First-principles data

[transition-state theory on r2SCAN+rVV10 (no better than guessing on published processes)] clean TiN(100) vs. amorphous Si3N4 (4.3 NH2/nm², 4.3 NH/nm²), initial uptake of trihydrido(trimethylamine)aluminium with no inhibitor, partial pressure of the precursor: 10 Pa (remark: this method missed its lab check on sticking probabilities; first steps on ideal surfaces, not a film's selectivity; one patch of a glass that a learned potential made; the slab has a lower form; this approach missed its lab check on selectivity; uptake on TiN(100) may be too high): log₁₀(r(TiN(100))/r(Si3N4)), T = 150 °C = 0.0, log₁₀(r(TiN(100))/r(Si3N4)), T = 250 °C = 0.0, log₁₀(r(TiN(100))/r(Si3N4)), T = 350 °C = -0.2